## threefold-coordinated N with a dangling bond (bonded to two Si and one Ga) near Si3N4/Al0.25Ga0.75N interfaces on polar Al0.25Ga0.75N faces, 1.1 Å into the amorphous Si3N4 from interface 1, the metal face, (0001), of Al0.25Ga0.75N against Si3N4, total charge 0, reaction: N-H + H′2 → N-H′ + HH′
DFT-HSE06 results
remark: one path at one site in one model; an end point may not be fully relaxed; more than one step, with one saddle converged; not checked against measurements
E(TS) w.r.t. isolated passivated site (q = 0) + gas-phase H2: 3.63 eV